DFT results

rev-vdW-DF2 predicts that adsorbed Ru(CO)2 on Al/Ru-terminated RuAl(110) has a C–O bond length in the adsorbate of 1.25 angstrom and a Ru–O bond length in the adsorbate of 2.14 angstrom.